Crystal; Space group; Method; Remark; Maximum zone-center phonon frequency (no LO-TO splitting) [cm⁻¹]
Ti3Mo2Co; P4/mmm; EAM (force field); without LO-TO splitting; 260
Fe4Ni; R-3m; EAM (force field); without LO-TO splitting; 424
ordered Cs0.8K0.2Au; P4/mmm; PET-MAD-S 1.6+D3(BJ) (machine-learned potential); without LO-TO splitting; 127
ordered Zr0.5Ti1.5N; Amm2; MACE-MPA-0 (machine-learned potential); without LO-TO splitting; 548
RhPd4Ni4; I4/mmm; DFT-PBEsol; without LO-TO splitting; 247
Zr5Ti4Ir4; I4/m; PET-OMat-S (machine-learned potential); without LO-TO splitting; 288
CoPdNi5; R3m; DFT-r2SCAN; without LO-TO splitting; 286
CaCuAl; Pnma; PET-OMat-S (machine-learned potential); without LO-TO splitting; 253
Pd2NiAu; R-3m; EAM (force field); without LO-TO splitting; 235
Mg4NiAu2; R-3m; PET-OMat-S (machine-learned potential); without LO-TO splitting; 274
SrIn2I4; C2/m; SevenNet-0 (machine-learned potential); without LO-TO splitting; 116
Sc4HfPd5; P4/mmm; DFT-PBEsol; without LO-TO splitting; 249
ScZr2In3; Cmmm; DFT-PBEsol; without LO-TO splitting; 221
Pt2AuCu; P63/mmc; EAM (force field); without LO-TO splitting; 230
V8Mo4Cr; C2/m; SevenNet-l3i5 (machine-learned potential); without LO-TO splitting; 235
Sc3NiGa3Ge2; P-62m; SevenNet-0 (machine-learned potential); without LO-TO splitting; 193
Ti2NbSn; Cmcm; DFT-PBEsol; without LO-TO splitting; 287
Au2Cu2SnSb; I4mm; PET-MAD-S 1.6 (machine-learned potential); without LO-TO splitting; 168
Ti2Ru4PtAl3; R3m; DFT-PBEsol; without LO-TO splitting; 334
PtNi3Al4; I4/mmm; PET-OMat-S (machine-learned potential); without LO-TO splitting; 351
WRu2Si; P4/mmm; DFT-PBEsol; without LO-TO splitting; 356
Sc3CP; Cmcm; DFT-PBEsol; without LO-TO splitting; 521
VAgAl2; P4/mmm; PET-OMat-S (machine-learned potential); without LO-TO splitting; 346
Fe3Al5; P4/mmm; DFT-PBEsol; without LO-TO splitting; 441
HfAgCuIn; F-43m; PET-OMAD-S (machine-learned potential); without LO-TO splitting; 155
HfRuPdGa; I-4m2; PET-OMAD-S (machine-learned potential); without LO-TO splitting; 186
Ti3V2C5; C2/m; PET-OMAD-S (machine-learned potential); without LO-TO splitting; 679
Ni3GeTe2; P63/mmc; rVV10; without LO-TO splitting; 292
TiPd4Ni3Ge4; P-42m; MACE-MPA-0 (machine-learned potential); without LO-TO splitting; 266
WTiO4; P21; DFT-PBEsol; without LO-TO splitting; 714
HfRu2Si2; I4/mmm; DFT-PBEsol; without LO-TO splitting; 522
Zr2Ge; P4/nmm; DFT-PBEsol; without LO-TO splitting; 253